Ge5Si11 [Pm], +1% biaxial strain in the (010) plane / DFT (PBE) / energy relative to the unstrained structure 2.263 meV atom⁻¹ / half-trace of the in-plane stress tensor (compression negative) 1.791 GPa
CoPdNi [P3m1], -1% biaxial strain in the (11-20) plane / EAM (force field) / energy relative to the unstrained structure 2.085 meV atom⁻¹ / half-trace of the in-plane stress tensor (compression negative) -2.680 GPa
stannite copper cadmium tin sulfide [No. 121], ε$_{biax}$ = +2.4% in the (001) plane, all other strains zero / DFT (r2SCAN) / energy relative to the unstrained structure 10.70 meV atom⁻¹ / half-trace of the in-plane stress tensor (compression negative) 3.360 GPa
Mg2Cd2SeTe3 [Fmm2], +0.8% biaxial strain in the (001) plane / PET-OMAD-S+D3(BJ) (machine-learned potential) / energy relative to the unstrained structure 0.389 meV atom⁻¹ / half-trace of the in-plane stress tensor (compression negative) 0.243 GPa
tetragonal strontium carbide [No. 139], +1.5% [110] uniaxial strain / DFT (r2SCAN) / energy relative to the unstrained structure 1.214 meV atom⁻¹ / tension-positive uniaxial stress 1.321 GPa
rhombohedral RuNi [No. 166], (0001) in-plane biaxial strain of -0.75% / PET-MAD-S 1.6 (machine-learned potential) / energy relative to the unstrained structure 2.514 meV atom⁻¹ / half-trace of the in-plane stress tensor (compression negative) -4.536 GPa
Mo$_4$S$_6$TeSe, isolated sheet, biaxial in-plane strain ε = +3% / DFT (PBEsol) / energy relative to the unstrained structure 23.71 meV atom⁻¹ / average in-plane stress (tensile positive) 4.232 N/m
BiInSe$_3$, isolated sheet, ΔL/L$_0$ = +3.6% along the in-plane direction orthogonal to a shortest lattice vector, other dimensions clamped / SevenNet-0 (machine-learned potential) / energy relative to the unstrained structure 6.667 meV atom⁻¹ / 2D uniaxial stress σ (positive in tension) 1.948 N/m
B3 aluminum arsenide, (110) in-plane biaxial strain of -1.5% / DFT (r2SCAN) / energy relative to the unstrained structure 5.272 meV atom⁻¹ / half-trace of the in-plane stress tensor (compression negative) -2.479 GPa
trigonal InGaAlAs$_3$ [No. 156], (0001) in-plane biaxial strain of -1.5% / DFT (PBE) / energy relative to the unstrained structure 5.087 meV atom⁻¹ / half-trace of the in-plane stress tensor (compression negative) -2.089 GPa
cubic SnSi$_3$C$_4$ [No. 215], +1% [111] uniaxial strain / GFN1-xTB (tight binding) / energy relative to the unstrained structure 1.282 meV atom⁻¹ / tension-positive uniaxial stress 3.512 GPa
elpasolite Cs2KInF6 [Fm-3m], +3% shear strain between [110] and [001] / DFT-LDA / energy relative to the unstrained structure 0.765 meV atom⁻¹ / σ$_{shear}$ 0.418 GPa
rhombohedral CoNi$_2$TeO$_6$ [No. 146], shear strain of +3% between the [11$\bar{2}$0] and [0001] directions / MACE-MPA-0 (machine-learned potential) / energy relative to the unstrained structure 1.717 meV atom⁻¹ / σ$_{shear}$ 1.659 GPa
Zr2GeSiO8 [I-4], -3% biaxial strain in the (001) plane / CHGNet 0.3.0 (machine-learned potential) / energy relative to the unstrained structure 21.14 meV atom⁻¹ / half-trace of the in-plane stress tensor (compression negative) -11.13 GPa
HfSi2O6 [C222], -2% uniaxial strain along [010] / MACE-MPA-0+D3(BJ) (machine-learned potential) / energy relative to the unstrained structure 1.431 meV atom⁻¹ / tension-positive uniaxial stress -1.322 GPa
zinc-blende InP [F-43m], +2.4% biaxial strain in the (001) plane, other dimensions held / Vashishta (force field) / energy relative to the unstrained structure 13.44 meV atom⁻¹ / half-trace of the in-plane stress tensor (compression negative) 3.289 GPa
orthorhombic HfZr$_2$TiO$_8$ [No. 21], shear strain of +4.5% between the [010] and [100] directions / rev-vdW-DF2 / energy relative to the unstrained structure 2.117 meV atom⁻¹ / σ$_{shear}$ 1.154 GPa
LiCaGaAs2 [P3m1], -1.2% biaxial strain in the (0001) plane / PBE+D3 / energy relative to the unstrained structure 2.186 meV atom⁻¹ / half-trace of the in-plane stress tensor (compression negative) -1.419 GPa
monoclinic Lu$_4$AlNbO$_{10}$ [No. 9], (001) in-plane biaxial strain of +1.5% / DFT (PBE) (remark: doubtful) / energy relative to the unstrained structure 3.031 meV atom⁻¹
monoclinic Cd$_8$S$_4$Se$_3$Te [No. 6], +1% [001] uniaxial strain / Stillinger-Weber (force field) / energy relative to the unstrained structure 0.744 meV atom⁻¹ / tension-positive uniaxial stress 0.897 GPa
orthorhombic Cu$_6$AlSn [No. 25], +1.5% [001] uniaxial strain / SevenNet-0 (machine-learned potential) / energy relative to the unstrained structure 0.530 meV atom⁻¹ / tension-positive uniaxial stress 0.855 GPa
GaAlAsSb [Pmm2], +2% uniaxial strain along [100], other dimensions held / MACE-MPA-0 (machine-learned potential) / energy relative to the unstrained structure 3.341 meV atom⁻¹ / tension-positive uniaxial stress 1.978 GPa
trigonal Ga$_4$TeSe$_2$S [No. 156], -1% [11$\bar{2}$0] uniaxial strain / SevenNet-l3i5+D3(BJ) (machine-learned potential) / energy relative to the unstrained structure 0.392 meV atom⁻¹ / tension-positive uniaxial stress -0.494 GPa
Ruddlesden-Popper strontium orthotitanate [No. 139], +2% [100] uniaxial strain, lateral dimensions fixed / rigid-ion Morse (force field) / energy relative to the unstrained structure 3.036 meV atom⁻¹ / tension-positive uniaxial stress 3.391 GPa